Computed values

According to r²SCAN+SOC, BaSi2 in P63/mmc has a density of states within about 0.4 eV of the Fermi level of 0.269 states/eV per atom.